Task: estimate the PBEsol result for AlInO3 [P63/mmc, hexagonal].
Answer: elastic constant C33 318.1 GPa, elastic constant C44 115.0 GPa, Poisson's ratio (Hill average) 0.299, longitudinal speed of sound in a polycrystal 7.434 km/s, transverse speed of sound in a polycrystal 3.978 km/s and elastic Debye temperature 596.0 K

Q: What does PBEsol give for SnCoZn2 [P63/mmc, hexagonal]?
A: The elastic constant C33 is 187.0 GPa, the elastic constant C44 is 39.48 GPa, the Poisson's ratio (Hill average) is 0.357, the longitudinal speed of sound in a polycrystal is 4.404 km/s, the transverse speed of sound in a polycrystal is 2.077 km/s and the elastic Debye temperature is 280.1 K.

Task: estimate the PBEsol result for LaFrO2 [P63/mmc, hexagonal].
Answer: elastic constant C33 105.6 GPa, elastic constant C44 14.67 GPa, Poisson's ratio (Hill average) 0.320, longitudinal speed of sound in a polycrystal 3.794 km/s, transverse speed of sound in a polycrystal 1.953 km/s and elastic Debye temperature 235.4 K

Task: estimate the PBEsol result for Zn4LaSi3 [P4/mmm, tetragonal].
Answer: elastic constant C33 161.8 GPa, elastic constant C44 71.80 GPa, Poisson's ratio (Hill average) 0.259, longitudinal speed of sound in a polycrystal 5.245 km/s, transverse speed of sound in a polycrystal 2.992 km/s and elastic Debye temperature 381.6 K